According to optB88-vdW//rev-vdW-DF2, the dissociation of adsorbed N2H4 into adsorbed NH2NH and H on F-precovered Ru(0001) (11.8 F atoms per nm²) (supercell area of 1.02 nm²) (remark: the same calculation in rev-vdW-DF2 missed its lab check on clean surfaces' barriers; the barrier may be too high, as the path starts above the reactants' lowest state; any barrier to entering the layer is left out) has an energy of the activated complex relative to the reactant in the gas phase of -0.68 eV.

According to optB88-vdW//rev-vdW-DF2, the reaction CN* → C* + N* on Al/Co-terminated CoAl(110) precovered with 4.4 N per nm² (0.91 nm² cell) (remark: not checked against measurements; the program warned about an electronic state; the layer rearranges into a higher form than its reference, and a lower one may exist) has a surface reaction energy ΔE, each adsorbate in its own cell of 1.05 eV.

At the r²SCAN ΔSCF on HSE06 geometries level, an In atom (bonded to 5 O at 2.11 to 2.25 Å; 2.4 Å from the defect's centre; 0.1 Å into the amorphous In3GaZn2O8 from the interface) at an O vacancy (charge +2; 0.7 Å into the amorphous In3GaZn2O8 from the interface) in a stack of amorphous In3GaZn2O8 with an amorphous HfO2 overlayer (remark: atoms' shifts narrowly missed their lab check; one small model of the interface; not converged with the cell's size) shows an In 3d binding energy shift relative to the average inside the defect-free amorphous In3GaZn2O8 of 1.05 eV.

According to PBE0-D4//rev-vdW-DF2, solid Al(C13H25N2)(C4H9)2 (C13H25N2 has SMILES CC(=CC(C)=NC(C)(C)C)[N-]C(C)(C)C, C4H9 has SMILES [CH2-]C(C)C) (molecular crystal, space group P21/c, 4 formula units per primitive cell) (remark: the same calculation in rev-vdW-DF2 missed its lab check on differences between like compounds) has a static-lattice sublimation energy of 108.7 kJ mol⁻¹, a sublimation enthalpy at 298 K from the static energy with a −2RT correction of 103.7 kJ mol⁻¹ and a dispersion component (D4) of the static energy of sublimation of 128.9 kJ mol⁻¹.

At the DD-r²SCAN level, the (Al_Si + As_Si) complex in alpha-quartz SiO2 (net spin 0 μB at charge 0 and 1 μB at charge -1) (remark: one charge is never the lowest (negative U)) shows a transition level ε(1−/0) measured from the VBM of 7.48 eV and a transition level ε(1−/0) measured down from the CBM of 3.10 eV.

At the HSE06+D3(BJ)//r²SCAN+rVV10 level, a 4-atom Al cluster on monolayer 1T-SnS2 (unreacted with the surface) (remark: the same calculation in r2SCAN+rVV10 missed its lab check; rests on an intact structure that is metastable against reacting with the surface; the flat form isn't level) shows an energy difference between heaped or upright and flat-lying structures (former minus latter) of 1.28 eV.

According to r²SCAN with a full core hole, an O atom (neighbours Ga at 1.85 Å (which has 4 O), Ga at 1.87 Å (4 O), In at 2.19 Å (6 O)) in a-In-Ga-O (cation ratio In:Ga = 1:5) (defect-free, quenched sample 5, 1 eV broadening, energy scale calibrated to ZnO's measured peak) (remark: not checked against measurements; a learned potential made the glass) has an O K-edge absorption cross section at the 1st of 3 peaks of 1.18 Mb, a peak absorption cross section at the oxygen K edge (2nd peak out of 3) of 1.01 Mb and an O K-edge XAS peak height (absolute cross section, 3rd of 3 peaks) of 0.31 Mb.

At the HSE06 hybrid DFT level, Sc on Hf's site next to Ti on Hf's site in monoclinic HfO2 [P21/c] (charge 0, spin 1/2, about C1 symmetry, nucleus: O with 3 Hf at 2.05 to 2.20 Å, 2.6 Å from the atom with the most spin) (remark: a lower, rearranged state exists) shows a ¹⁷O HFC principal value A_ii (lowest in magnitude) of -2.03 MHz, a ¹⁷O principal hyperfine coupling constant (middle by magnitude) of -2.61 MHz, a largest-magnitude principal value of the ¹⁷O hyperfine tensor of -47.6 MHz and a core-polarisation term of the isotropic ¹⁷O HFCC of 12.7 MHz.

At the r2SCAN meta-GGA level, an O vacancy near the SiO2 interface on the polar faces of 4H-SiC (model 3) (0.7 Å into the amorphous SiO2 from interface 1, the Si face, (0001), of 4H-SiC against SiO2, total charge 0, reaction: among the atoms of Si-Si + H2, a step that breaks H-H and forms Si-H and Si-H) (remark: one path at one site in one model; not checked against measurements) shows an energy of the initial state with respect to the neutral site plus free H2 of -0.02 eV and a formation energy of the final state from the neutral site and gas-phase H2 of -2.00 eV.

According to PBEsol on HSE06 geometries, the (Mn_Ga + V_N) complex in GaN (charge +2, spin 3/2, about Cs symmetry) (remark: may be spin-contaminated) has a total gallium spin population of -0.25 electrons, a total manganese spin population of 3.29 electrons and a total nitrogen spin population of -0.05 electrons.

At the ωB97M-V/SMD//B3LYP-D4 level, the aqueous cleavage of the In-O bond of InCl2(H2O)-OIn(OH)2(H2O) (a cluster model of In2O3) by H2O2 (keeping its O-O bond) (3 further explicit waters, etchant at 1 mol/L, a path on which the metal first binds the new group) (remark: this method missed its lab check; the metal has fewer neighbors than in many solids, so may react far more easily than its film; the metal may hold too few waters; ωB97M-V's barriers on metals are below measured ones; forms with a further bridge, which can be much lower, were left out) shows a Gibbs energy of activation at 25 °C taken as the largest increase from the reactants or any preceding minimum of 37.7 kJ mol⁻¹ and a log10 of the pseudo-first-order Eyring rate constant per bond in s⁻¹ at 25 °C and 1 mol/L etchant of 6.2.

According to CCSD(T)//ωB97X-D3(BJ), gaseous Co(NH2)(chd) (name: amido(1,3-cyclohexadiene)cobalt) (remark: not checked against measurements; a ground state's spin is unsure; spin-contaminated) has a vertical IE of 7.08 eV, an AIE of 6.64 eV, an EA_v of 0.47 eV and an adiabatic electron affinity (EA_a) of 0.56 eV.

According to PBEsol on r²SCAN geometries, Cd_Si in IrSi [#62] (remark: not checked against measurements) has a Cd impurity formation energy, referenced to bulk Cd and bulk Si of 2.81 eV.

At the HSE06 hybrid DFT level, V_O with added F near the a-HfO2/a-SiO2 interface (5.5 Å into the amorphous SiO2 from interface 1) (remark: one site in one model; not checked against measurements) shows an E_b (positive if bound) vs. interstitial F 4.8 Å into amorphous SiO2, E_F at the valence band maximum of amorphous HfO2 of 4.87 eV, a binding energy of F relative to interstitial F at 4.8 Å into the amorphous SiO2, positive for bound, E_F at the a-HfO2 midgap of 2.10 eV and an E_b (positive if bound) vs. interstitial F 4.8 Å into amorphous SiO2, E_F at the conduction band minimum of amorphous HfO2 of -0.50 eV.

According to HSE06 hybrid DFT, an As monovacancy near the interface of Al2O3-capped, Ga-terminated GaAs(001) (4.7 Å into the GaAs from interface 1, the upper cation-terminated (001) face of GaAs against Al2O3, at a site bonded to 4 Ga, Fermi level at the VBM of GaAs, against grey As) (remark: one site in one model; not checked against measurements) has a formation energy for a defect charge of +2 of 3.28 eV, a formation energy for a defect charge of +1 of 3.01 eV, a formation energy for a defect charge of 0 of 3.73 eV and a formation energy for a defect charge of -1 of 4.39 eV.

According to rev-vdW-DF2, an ordered monolayer of the amine C6H7N (R-NH2 → RNH2*, R = phenyl) on bare tetragonal SrTiO3(001), SrO-ended (4.95 molecules per nm², 3 per cell) (remark: this kind of calculation missed its lab check; protons moved, so the layer isn't quite the equation's product) has a monolayer thickness d between the uppermost atoms of the uncoated substrate and of the molecules, neglecting H of 5.9 Å.

According to HISS, the (C_O + V_O) complex in monoclinic Ga2O3 (on the O site with 4 Ga neighbours at a mean 2.01 Å and the O site with 3 Ga neighbours at a mean 1.87 Å, net spin 0 μB at charge +2 and 1 μB at charge +1, in a metastable form at charge +1) (remark: one charge is never the lowest (negative U); such values missed their lab check) has an optical ionization energy (vertical) for electron detrapping from charge +1 of 3.64 eV.

According to TASK, an O vacancy with 2 La in place of 2 Hf beside it near the interface of amorphous HfO2 on monolayer WS2 (1.1 Å into the amorphous HfO2 from interface 1) (remark: one site in one model; a metastable level in HSE06; a nearby site is lower; a lower state of another sort isn't counted; involves a charge at which the stack's own anions bond to each other; the same calculation in HSE06 missed its lab check) has a CTL (+2/+1) referenced to the VBM of single-layer WS2 of 0.34 eV.

At the r2SCAN meta-GGA level, interstitial oxygen close to the interface of o-Hf0.5Zr0.5O2(100) with amorphous SiO2 (5.6 Å into the orthorhombic Hf0.5Zr0.5O2 from interface 2, bonded to 2 Hf + 1 O at charge 0, bonded to 2 Hf + 1 Zr at charge -2) (remark: one site in one model; a metastable level in HSE06; the same calculation in HSE06 missed its lab check) shows a CTL (0/-1) relative to the o-Hf0.5Zr0.5O2 VBM of 1.86 eV and a CTL (-1/-2) relative to the o-Hf0.5Zr0.5O2 VBM of 1.12 eV.

According to RPBE//r²SCAN+rVV10, the ligand transfer F* + Al(C2H5)3 → C2H5* + AlF(C2H5)2, which hands C2H5 to a top Mg atom (originally bonded to 5 F) on MgF2 surface with (110) orientation (1.58 nm² cell) (remark: r2SCAN+rVV10 missed its lab check on barriers; a higher saddle may lie on the way; a lower path may exist) has an activation barrier relative to the adsorbed state of 1.22 eV, a transition-state energy vs. reactants at infinite separation of 1.35 eV, an E_a,rev (from the adsorbed products) of 0.45 eV and a largest cumulative energy rise from any state to a later one on the reaction and desorption pathway of 1.95 eV.

According to PBEsol on rescaled r²SCAN geometries, an unsupported Ø 0.99 nm nanowire with [110] axial orientation, made of Os2Al3 [#139] (25 atoms per repeat, as Al15Os10) (remark: this method missed its lab check on elements' work functions; partly reconstructed from the ideal cut) has a work function Φ of 4.41 eV.

According to r²SCAN+rVV10, Pt_Ge in alpha-GeSe (remark: the spin is unsure) has a number of unpaired electrons per defect of charge 0 of 0.0, a number of unpaired electrons per defect of charge -2 of 0.0, a number of unpaired electrons per defect of charge -3 of 1 and a m_loc(Pt), q = -3, PAW-sphere projection of 0.27 Bohr magnetons.

At the GGA-PBEsol level, randomly distributed Al vacancies in Al3Y [#194] (6.2 per 100 lattice sites, or 8% of the Al sites) shows a typical Y–Y nearest-neighbor distance of 4.18 Å, a typical distance d(Y–Al) to the closest Al atom of 3.01 Å and a typical Al–Al nearest-neighbor distance of 2.74 Å.

At the DD-RSH-CAM level, Au on Ge's site in α-quartz GeO2 [P3121] (remark: not converged with the cell's size; spin-orbit coupling matters here, and is left out; less sure for a partly filled d or f shell; the host's gap may be too wide) shows a transition level ε(2+/3+) measured from the VBM of 2.51 eV, a transition level ε(2+/3+) measured down from the CBM of 5.86 eV, a transition level ε(0/2+) measured from the VBM of 3.76 eV and a transition level ε(0/2+) measured down from the CBM of 4.62 eV.

At the r²SCAN with HSE06 band edges level, Ti_Hf in HfZrO4 [#4] (an ordered alloy) (remark: less sure for a partly filled d or f shell; a charge may not be stable; the carriers may be the host's own; the host's gap may be too narrow; this method missed its lab check) shows a transition level ε(4−/2−) measured from the VBM of 5.55 eV and a transition level ε(4−/2−) measured down from the CBM of 0.16 eV.

At the LAK on r²SCAN geometries level, an O atom (neighbours Ga at 1.83 Å (which has 3 O), Ga at 1.95 Å (5 O), In at 2.23 Å (6 O); 2.86 Å from the defect) at an O vacancy (charge +1; the missing O was bonded to 2 In and 1 Ga; nearest metals Ga at 1.8 Å, In at 2.1 Å, In at 2.3 Å, In at 3.2 Å and Ga at 3.3 Å) in a-In-Ga-O (cation ratio In:Ga = 2:1) (remark: not checked against measurements; a learned potential made the glass; the structure isn't a minimum in HSE06; it may ionize in a larger cell; this form is never the stable one in HSE06) shows a ¹⁷O isotropic hyperfine coupling constant of -66.4 MHz, a smallest-magnitude principal component of the oxygen-17 hyperfine interaction of -55.5 MHz, an intermediate-magnitude ¹⁷O A-tensor principal component of -55.6 MHz and a largest-magnitude principal value of the ¹⁷O hyperfine tensor of -88.0 MHz.

According to HSE06 ΔSCF on r²SCAN+rVV10 geometries, a C atom (in C3H7AlO; bonded to 3 H and C; one of 2 alike) of the adsorbed product of the step O-H* + O-AlMe(OiPr)* → (O)2Al(OiPr)* + CH4 (earlier: AlMe2(OiPr) monomer binds at O-H and loses Me as CH4) on amorphous InGaZnO4 with 6.9 OH per nm² (coverage 0.86 per nm²) (remark: its lab check passed, but had no case like this; one small patch, and a learned potential made the glass; the surface is metastable, as it has a lower form; the product may have lower forms) has a C 1s binding energy (referenced to the vacuum level of the adsorbate-free surface, calibrated to one measured line) of 289.71 eV.

At the optB88-vdW//rev-vdW-DF2 level, the reaction RuCl2(CO)3* → RuCl(CO)3* + Cl* on Ru/Si-terminated CsCl-type RuSi(110) with 16.5 Ru per nm² preadsorbed (0.97 nm² cell) (remark: the same calculation in rev-vdW-DF2 missed its lab check on clean surfaces' barriers; the program warned about an electronic state; no saddle, as the path falls straight to the products; further bonds break past the saddle) shows an apparent activation energy along the proposed path, relative to the reactant in the gas phase of -5.81 eV.

According to r²SCAN+rVV10, a wurtzite Al0.67Sc0.33N(0001) capacitor with short-circuited Pt(111) electrodes (8 cation planes thick, ordered alloy with zigzag chains of the rarer cation, fcc Pt strained to fit the film, abrupt single-domain model, with Ti in place of the metal of the electrode's first plane at its top interface, polarized away from the top interface, planes counted from the interface that the polarization points away from) (remark: not checked against measurements; an electrode reconstructed) has an out-of-plane polar cation–anion displacement in cation layer 1 of 0.65 Å, an out-of-plane polar cation–anion displacement in cation layer 2 of 0.54 Å, an out-of-plane polar cation–anion displacement in cation layer 3 of 0.55 Å, an out-of-plane polar cation–anion displacement in cation layer 4 of 0.56 Å, an out-of-plane polar cation–anion displacement in cation layer 5 of 0.55 Å and an out-of-plane polar cation–anion displacement in cation layer 6 of 0.55 Å.

At the r2SCAN meta-GGA level, C_O in A-type La2O3 (net spin 1 μB at charge -1 and 0 μB at charge -2) (remark: such barriers missed their lab check, and real ones can be far lower) shows a classical barrier to electron trapping by the defect in charge state -1, from configuration-coordinate curves of 0.14 eV and an activation barrier for capture of an electron at charge -1, Marcus model of 0.13 eV.

At the r²SCAN on r²SCAN+rVV10 geometries level, a C atom (in C6H16N, which has no bond to the surface; bonded to 3 H and C; one of 3 alike) of reacted NEt3 (turned into C6H16N (with H from the slab, with no bond to the surface)) on OH-terminated anatase TiO2(001) (4.7 terminal OH nm⁻²) (coverage 0.78 per nm²) (remark: the real surface's full reconstruction is left out; other products may be lower) shows a net Bader charge of the carbon atom in the ground state of 0.00 e, a Bader atomic charge q(C) in the core-hole final state, hole charge counted of -1.14 e, an extra electrons in the adsorbate's Bader volumes with the core hole relative to the ground state (overestimate of charge transfer) of 0.05 and a range of initial-state C 1s core-level shifts among like atoms (max − min) of 0.42 eV.

According to DD-RSH-CAM, Co_As in monoclinic As2Te3 (on the 4i site with 6 Te neighbours at a mean 2.88 Å) (remark: this charge state isn't settled) has a nearest-neighbour Co–Te distance, charge state -1 of 2.77 Å and a displacement of Co from the lattice site in charge state -1 of 0.11 Å.